BFe2 (Fddd, #70) | r2SCAN | elastic constant (C44) 145 GPa | elastic constant (C55) 126 GPa | elastic constant (C66) 119 GPa
Mo6VW (Cmmm, #65) | r2SCAN | elastic constant (C11) 485 GPa | elastic constant (C12) 165 GPa | elastic constant (C13) 163 GPa | elastic constant (C22) 427 GPa | elastic constant (C23) 221 GPa | elastic constant (C33) 424 GPa
ordered ZnSiAs1.5P0.5 (C2, #5) | r2SCAN | elastic constant (C44) 64.2 GPa | elastic constant (C55) 45.4 GPa | elastic constant (C66) 67.0 GPa | elastic constant (C15) -16.2 GPa | elastic constant (C25) 2.1 GPa | elastic constant (C35) 14.5 GPa
In2GeTe (I-42d) | r2SCAN+rVV10 | elastic constant (C11) 62.6 GPa | elastic constant (C12) 37.1 GPa | elastic constant (C13) 35.9 GPa | elastic constant (C33) 65.1 GPa | elastic constant (C44) 27.5 GPa | elastic constant (C66) 28.1 GPa